Q: What does transition-state theory on optB88-vdW//r²SCAN+rVV10 (no better than guessing on published processes) give for the initial uptake of bis(tert-butylimido)bis(dimethylamido)molybdenum after the inhibitor bis(dimethylamino)dimethylsilane (100 Pa; a layer with a one-molecule gap in each cell wherever it stays) on bare TiN(100) versus amorphous Al2O3 with 7.2 OH per nm² (precursor at 10 Pa) (remark: r2SCAN+rVV10 missed its lab check on sticking probabilities; first steps on ideal surfaces, not a film's selectivity; one patch of a glass that a learned potential made; the slab has a lower form; this approach missed its lab check on selectivity; uptake on TiN(100) may be too high)?
A: The log₁₀(r(TiN(100))/r(Al2O3)), T = 150 °C is 0.2.